{"formula": "RuCoNi2Al6", "sg": "P3m1, #156", "xc": "SevenNet-0 (machine-learned potential)", "frequency of the lowest Γ-point optical mode (negative values denote imaginary frequencies) [1/cm]": 71.52}
{"formula": "C6H6N2O2Te", "sg": "P-1, #2", "xc": "MACE-MPA-0+D3(BJ) (machine-learned potential)", "frequency of the lowest Γ-point optical mode (negative values denote imaginary frequencies) [1/cm]": 33.35}
{"formula": "LaNiCd", "sg": "P-62m, #189", "xc": "MACE-MPA-0 (machine-learned potential)", "frequency of the lowest Γ-point optical mode (negative values denote imaginary frequencies) [1/cm]": 62.64}
{"formula": "La3RuPb", "sg": "Pm-3m, #221", "xc": "SOGGA", "frequency of the lowest Γ-point optical mode (negative values denote imaginary frequencies) [1/cm]": 30.72}
{"formula": "ordered Hf0.2Zr0.8N", "sg": "I4/mmm, #139", "xc": "PET-MAD-S 1.6 (machine-learned potential)", "frequency of the lowest Γ-point optical mode (negative values denote imaginary frequencies) [1/cm]": 86.26}
{"formula": "ordered MoSSe0.5Te0.5", "sg": "P21/m, #11", "xc": "PET-OMat-S (machine-learned potential)", "remark": "doubtful: it relaxed to a cell whose proportions differ from the given one's by over 8%", "frequency of the lowest Γ-point optical mode (negative values denote imaginary frequencies) [1/cm]": 49.58}
{"formula": "FePt4Pd3", "sg": "I4/mmm, #139", "xc": "MACE-MPA-0 (machine-learned potential)", "frequency of the lowest Γ-point optical mode (negative values denote imaginary frequencies) [1/cm]": 75.24}
{"formula": "Be4CdTe5", "sg": "I-4m2", "xc": "PET-OMat-S+D3(BJ) (machine-learned potential)", "frequency of the lowest Γ-point optical mode (negative values denote imaginary frequencies) [1/cm]": 39.55}